First-principles data

| Crystal | Case | Theory | Remark | Result |
|---|---|---|---|---|
| a-SiO2 surface with an areal OH density of 4.1 × 10¹⁴ cm⁻² | reaction O-H* + O-Sn(OH)3* → (O)2Sn(OH)2* + H2O (condensation; following O-H* + SnCl4 → O-SnCl3* + HCl and then O-SnCl3* + H2O → O-SnCl2(OH)* + HCl and then O-SnCl2(OH)* + H2O → O-SnCl(OH)2* + HCl and then O-SnCl(OH)2* + H2O → O-Sn(OH)3* + HCl; the grafted Sn is bonded to one O and one OH of the surface), 1.45 nm² cell | rev-vdW-DF2//r2SCAN+rVV10 | not checked against measurements; one patch of a glass that a learned potential made | activation energy E_a 0.24 eV; E_a,rev (from adsorbed products) 0.61 eV; overall barrier E_b (biggest climb from any state to a downstream state, up to and including desorption) 0.78 eV |
| bare Ge(100), with buckled dimers (p(2×2)) | reaction SiH2(NEt2)2 → SiH2(NEt2)* + NEt2* (dissociative adsorption), 1.28 nm² cell | rev-vdW-DF2//r2SCAN+rVV10 | r2SCAN+rVV10 missed its lab check on barriers; crowded by its periodic images | E_a from the adsorbed state 0.47 eV; transition state energy with respect to the isolated reactants -0.65 eV; reverse barrier 0.28 eV; overall barrier height, largest energy difference between any state and a later, higher one 0.47 eV |